Computed values

GaN(0001)B (P6_3mc) covered by Co(0001) (P6_3/mmc), fit 2
functional: r2SCAN+rVV10 with HSE06 band edges
remark: this method failed a lab check: a barrier's change between two metals on one substrate
barrier height Φ_Bn: 0.916 eV
barrier height Φ_Bp: 2.28 eV

Mg3P2O8(011) (P2_1/c) covered by Au(111) (Fm-3m)
functional: r2SCAN+rVV10 with HSE06 band edges
remark: this method failed a lab check: a barrier's change between two metals on one substrate
barrier height Φ_Bn: 3.58 eV
barrier height Φ_Bp: 3.66 eV

Ti(0001) on BaO-ended BaZrO3(001) (cubic perovskite structure)
functional: r2SCAN+rVV10 with HSE06 band edges
barrier height Φ_Bn: 0.407 eV

Li2S(111) (Fm-3m) covered by Y3Ge4(001) (Cmcm)
functional: r2SCAN+rVV10 with HSE06 band edges
remark: this method failed a lab check: a barrier's change between two metals on one substrate
barrier height Φ_Bn: 1.06 eV
barrier height Φ_Bp: 3.27 eV